Computed values

compound, space group, functional, remark, mixing energy relative to BaSiN2 and SrSiN2 in the Cmce structure [meV per atom]
Ba1 N8 Si4 Sr3, Cm, revPBE+D3(BJ), doubtful: it includes the strain energy of another functional's geometry, 10.15